Simulation summary

La$_{3}$In$_{2}$Ga$_{2}$ in #12 | BEEF-vdW | calculated band gap: 0.00 eV
quaternary Heusler CrFeCoGe in #216, (110) surface plane, slab thickness = 4.0 Å | r²SCAN | calculated band gap: 0.00 eV
SnPtO$_{4}$ in #65 | optB88-vdW | calculated band gap: 0.00 eV
TaNb2VN4 in P-6m2, (11-20) surface, 4.3 Å film | EV93 | calculated band gap: 0.00 eV